First-principles data

AlAs2Ga2P (space group Imm2, #44)
functional: PET-OMat-S (machine-learned potential)
Voigt–Reuss–Hill shear modulus: 41.25 GPa
modulus of elasticity (Hill average): 102.6 GPa
isotropic Poisson ratio (VRH): 0.244
empirical-model Hv: 6.229 GPa
polycrystalline longitudinal elastic wave velocity v_l: 5.366 km/s
aggregate shear-wave velocity V_S: 3.123 km/s

CNTi2 (space group Pmm2, #25), +2.4% (100) biaxial strain
functional: GFN1-xTB (tight binding)
V/N: 10.6 Å³ per atom

fluorite-type nickel disilicide
functional: DFT-r2SCAN
density of states N(E) averaged over approximately E_F ± 0.2 eV: 0.273 states/eV per atom
⟨v_F⟩: 6.672 10⁵ m/s

CdMgTe2 (space group P3m1, #156), +3% axial strain in the [11-20] direction
functional: DFT (LDA)
V/N: 33.1 Å³ per atom

BiO6Sn2Ta (space group Pmm2, #25)
functional: DFT-r2SCAN
electron band mass: 0.64 m_e

CuH3K (space group I4/mcm, #140), +1.2% axial strain in the [110] direction
functional: DFT-HSE06
remark: doubtful: the step to a band edge, which was taken from another method's bands, may not hold here
computed E_gap: 0.00 eV

GeSi2O6 (space group C2), -2% uniaxial strain along [100]
functional: DFT-PBE
V/N: 13.5 Å³ per atom

HfTaCN (space group R3m), on the lattice of HfZrCN
functional: DFT (LDA)
density of states N(E) averaged over approximately E_F ± 0.2 eV: 0.313 states/eV per atom
⟨v_F⟩: 7.327 10⁵ m/s

Al5In (space group C2/m, #12), +4.5% axial strain in the [001] direction
functional: SevenNet-l3i5 (machine-learned potential)
V/N: 18.5 Å³ per atom

Fe3NiPdPt (space group P4mm, #99)
functional: DFT-PBEsol
remark: not the ground state
density: 11.48 g cm⁻³
average nearest-neighbor distance: 2.484 Å
cell parameter a: 3.095 Å
unit-cell parameter c: 7.964 Å
mean distance d_avg of the 14 nearest atoms from the Pd site: 2.757 Å

As3Mn4Na4P (space group P4mm, #99)
functional: DFT-PBE
maximum atom-resolved spin moment: 3.276 μ_B

AlGaHf4 (space group I422, #97)
functional: DFT-PBEsol
V/N: 19.4 Å³ per atom

zinc silicon nitride (space group R-3m, #166)
functional: vdW-DF2
lowest ω_opt(Γ) (< 0 if imaginary): -57.35 1/cm

rock-salt titanium nitride, +2.4% (001) biaxial strain
functional: SevenNet-l3i5 (machine-learned potential)
strain energy E_s: 17.79 meV/atom
mean in-plane stress σ_∥ (positive = tensile): 11.99 GPa

GeNi4Si3 (space group R3, #146)
functional: DFT-PBE
density of states N(E) averaged over approximately E_F ± 0.2 eV: 0.368 states/eV per atom

Cd4ZnSe5 (space group I-4m2)
functional: WC
remark: doubtful: it includes the strain energy of another functional's geometry
formation energy: -0.59 eV/atom